DFT results

Calculations on TiTa2Cr (P4/mmm) with r2SCAN yield a theoretical band gap including spin-orbit coupling of 0.00 eV.

Calculations on TaNbV2Ni2 (Amm2) with r2SCAN yield a theoretical band gap including spin-orbit coupling of 0.00 eV.

With r2SCAN, we obtain for U2Co3IrP4 (P-4m2) a theoretical band gap including spin-orbit coupling of 0.00 eV.

Calculations on Ti2TaCu (P4/mmm) with r2SCAN yield a theoretical band gap including spin-orbit coupling of 0.00 eV.

With r2SCAN, we obtain for TaGe2 (P4/nmm) a theoretical band gap including spin-orbit coupling of 0.00 eV. Experiment gives TaGe2 (phase not stated) a band gap of 0 eV (metallic, no gap).

Calculations on Sr2Pt6GeP (Pmmn) with r2SCAN yield a theoretical band gap including spin-orbit coupling of 0.00 eV.

With HSE06, we obtain for PdPt2Te4 (C2/m) a theoretical band gap including spin-orbit coupling of 0.00 eV.

Calculations on Rh4IrPt5 (P-1) with r2SCAN yield a theoretical band gap including spin-orbit coupling of 0.00 eV.

Calculations on UNiC2 (P4/nmm) with r2SCAN yield a theoretical band gap including spin-orbit coupling of 0.00 eV.

Calculations on Y4SnSb2Se (P2/m) with HSE06 yield a theoretical band gap including spin-orbit coupling of 0.00 eV.

With r2SCAN, we obtain for CaIrZn (Imma) a theoretical band gap including spin-orbit coupling of 0.00 eV.

With HSE06, we obtain for Sn2Sb2Te5 (P-3m1) a theoretical band gap including spin-orbit coupling of 0.00 eV.

With r2SCAN+rVV10, we obtain for SrScBi2 (R-3m) a theoretical band gap including spin-orbit coupling of 0.00 eV.

Calculations on AcSbS (P4/nmm) with HSE06 yield a theoretical band gap including spin-orbit coupling of 0.00 eV.

With r2SCAN, we obtain for BaAuZn2Ga (I4mm) a theoretical band gap including spin-orbit coupling of 0.00 eV.

Calculations on Li3Pb (Fm-3m) with r2SCAN yield a theoretical band gap including spin-orbit coupling of 0.00 eV.

Calculations on AgAuF2 (R-3m) with r2SCAN yield a theoretical band gap including spin-orbit coupling of 0.00 eV.

Calculations on TiPtCu2Zn (P21/m) with r2SCAN yield a theoretical band gap including spin-orbit coupling of 0.00 eV.

With r2SCAN, we obtain for TaNb5W6 (Immm) a theoretical band gap including spin-orbit coupling of 0.00 eV.

With r2SCAN, we obtain for Ho3Ag4Sn4 (Immm) (remark: 4f levels left out) a theoretical band gap including spin-orbit coupling of 0.00 eV.

With r2SCAN, we obtain for Y2NiPt (Pmn21) a theoretical band gap including spin-orbit coupling of 0.00 eV.

With HSE06, we obtain for Li4Mg2PbSn (P-4m2) a theoretical band gap including spin-orbit coupling of 0.00 eV.

Calculations on Ba5SnI4 (I4/m) with HSE06 yield a theoretical band gap including spin-orbit coupling of 0.00 eV.

Calculations on Sc6BiSb5 (C2/m) with HSE06 yield a theoretical band gap including spin-orbit coupling of 0.00 eV.

Calculations on La5AuAl19 (I4mm) with r2SCAN yield a theoretical band gap including spin-orbit coupling of 0.00 eV.

With HSE06, we obtain for Cu6TaVSe8 (P-4m2) a theoretical band gap including spin-orbit coupling of 1.80 eV.

Calculations on Y2ZrTe4 (C2/m) with HSE06 yield a theoretical band gap including spin-orbit coupling of 0.00 eV.

With r2SCAN, we obtain for Zr2Au2In (P4/mbm) a theoretical band gap including spin-orbit coupling of 0.00 eV.

With r2SCAN, we obtain for Pd5Te2 (C2/c) a theoretical band gap including spin-orbit coupling of 0.00 eV.

With HSE06, we obtain for NbNiTe2 (P21/c) a theoretical band gap including spin-orbit coupling of 0.00 eV.

Calculations on Sr4HfZr3O12 (P-1) with HSE06 yield a theoretical band gap including spin-orbit coupling of 5.39 eV.

With HSE06, we obtain for La4CTe2S (P2/m) a theoretical band gap including spin-orbit coupling of 0.00 eV.